{"compound": "EI channel yielding a rearranged dimethylacetamidinate ion Me-amd⁺ and neutral Mg(OH) from gas-phase Mg(OH)(Me-amd), with 2 electrons outgoing", "system": "Me-amd: N,N'-dimethylacetamidinato", "method": "ωB97M-V//ωB97X-D3(BJ)", "remark": "not checked against measurements", "thermochemical threshold energy at 0 K [eV]": 12.55}
{"compound": "gas-phase reaction SnF(hmds) + e⁻ → SnF⁻ + hmds", "system": "hmds: bis(trimethylsilyl)amido", "method": "ωB97M-V//ωB97X-D3(BJ)", "remark": "not checked against measurements", "thermochemical threshold energy at 0 K [eV]": 2.52}
{"compound": "gas-phase dissociative electron attachment e⁻ + PMe2(NEtMe) → PMe2 + NEtMe⁻", "method": "r2SCAN-D4//ωB97X-D3(BJ)", "remark": "not checked against measurements", "thermochemical threshold energy at 0 K [eV]": 2.08}
{"compound": "gas-phase dissociative ionization e⁻ + TaF4(NHMe) → TaF4 + NHMe⁺ (rearranged) + 2 e⁻", "method": "CCSD(T)//ωB97X-D3(BJ)", "remark": "not checked against measurements", "thermochemical threshold energy at 0 K [eV]": 10.02}
{"compound": "gas-phase ion-pair formation e⁻ + NbF5(NCMe) → NbF5⁻ + MeCN⁺ + e⁻", "system": "NCMe: acetonitrile", "method": "ωB97M-V//ωB97X-D3(BJ)", "remark": "not checked against measurements", "thermochemical threshold energy at 0 K [eV]": 10.77}
{"compound": "the gas-phase dissociative electron attachment e⁻ + V(SiMe3)Cl3 → VCl3 + SiMe3⁻", "method": "ωB97M-V//ωB97X-D3(BJ)", "remark": "not checked against measurements", "thermochemical threshold energy at 0 K [eV]": 0.81}
{"compound": "gas-phase dissociative electron attachment e⁻ + AlMe2(OPh) → AlMe2⁻ + OPh", "method": "CCSD(T)//ωB97X-D3(BJ)", "remark": "not checked against measurements", "thermochemical threshold energy at 0 K [eV]": 3.49}
{"compound": "gas-phase dissociative electron attachment e⁻ + SbCl3(NHMe2) → SbCl2(NHMe2) + Cl⁻", "method": "PBE0-D3(BJ)//ωB97X-D3(BJ)", "remark": "not checked against measurements", "thermochemical threshold energy at 0 K [eV]": -0.03}